First-principles data

crystal	space group	system	measured	method	result
IrSc3Si3	Pnma, orthorhombic	-	-	r²SCAN	ρ 5.73 g/cm3; energy relative to competing phases -14 meV per atom; cohesion energy 5.78 eV/atom; total DOS at the Fermi energy 0.48 per eV per atom
Ni12BaB6	R-3m, rhombohedral	-	-	LDA	ρ 7.98 g/cm3; energy relative to competing phases -28 meV per atom; total DOS at the Fermi energy 0.45 per eV per atom
tetradymite Bi2Te2S	-	-	density 7.3 g/cm³ (tetradymite)	optB86b-vdW	ρ 7.39 g/cm3; energy relative to competing phases -14 meV per atom
GaOsCr4C2	Pmmn, orthorhombic	no spin	-	r²SCAN	ρ 9.45 g/cm3; cohesion energy 4.92 eV/atom; total DOS at the Fermi energy 0.734 per eV per atom
AlGeTe	R-3m, rhombohedral	-	-	r2SCAN+rVV10	ρ 4.47 g/cm3; energy relative to competing phases -36 meV per atom; cohesion energy 3.76 eV/atom
TaSeS	P3m1	-	-	r2SCAN+rVV10	ρ 7.79 g/cm3; energy relative to competing phases 33 meV per atom; cohesion energy 5.75 eV/atom; total DOS at the Fermi energy 0.52 per eV per atom
ordered MgTe0.0625S0.9375	I-43m, cubic	-	-	r2SCANh	ρ 2.23 g/cm3; energy relative to competing phases 42 meV per atom
GaCuNi3	Pnma, orthorhombic	-	-	r²SCAN	ρ 9.23 g/cm3; energy relative to competing phases 30 meV per atom; cohesion energy 4.33 eV/atom; total DOS at the Fermi energy 0.56 per eV per atom